crystal, symmetry, system, method, remark, result
IrSi (iridium monosilicide), "Pnma, orthorhombic", "freestanding [100]-oriented nanowire, 0.62 nm in diameter,, 12 atoms per repeat, as Ir6Si6, 300 K, current along the wire", r²SCAN, "not checked against measurements; magnetic here, unlike the bulk, perhaps spuriously; functionals differ widely on its moments", ballistic conductance G_b with E_F shifted by -0.2 eV 2.31 G₀; ballistic conductance G_b with E_F shifted by -0.1 eV 2.14 G₀; ballistic conductance G_b with E_F shifted by +0.1 eV 2.09 G₀; ballistic conductance G_b with E_F shifted by +0.2 eV 2.03 G₀
Al, Fm-3m, "free-standing 2.66 nm diameter [110] nanowire, 99 atoms per repeat, 300 K, current along the wire", RPBE on rescaled r2SCAN geometries, not checked against measurements; the k-mesh may miscount a channel, "ballistic Landauer conductance 68.2 G₀; ballistic Landauer conductance per cross-sectional area G/A 0.914 ×10¹⁵ S/m²; conductance per unit cross section relative to bulk in the ballistic limit 0.634; relative conductivity σ/σ_bulk (constant-τ approximation, same τ for both) 0.446"
W, Im-3m, "free-standing 1.7 nm diameter [100] nanowire, 45 atoms per repeat, 300 K, current along the wire", r²SCAN, not checked against measurements; the k-mesh may miscount a channel, ballistic conductance G_b with E_F shifted by -0.2 eV 21.0 G₀; ballistic conductance G_b with E_F shifted by -0.1 eV 20.0 G₀; ballistic conductance G_b with E_F shifted by +0.1 eV 26.0 G₀; ballistic conductance G_b with E_F shifted by +0.2 eV 25.5 G₀
Pd2Si (palladium silicide), "P-62m, hexagonal", "freestanding [0001]-oriented nanowire, 0.56 nm in diameter,, 6 atoms per repeat, as Pd4Si2, 300 K, current along the wire", r²SCAN, not checked against measurements; partly reconstructed from the ideal cut, ballistic conductance G_b with E_F shifted by -0.2 eV 3.96 G₀; ballistic conductance G_b with E_F shifted by -0.1 eV 4.00 G₀; ballistic conductance G_b with E_F shifted by +0.1 eV 4.93 G₀; ballistic conductance G_b with E_F shifted by +0.2 eV 4.99 G₀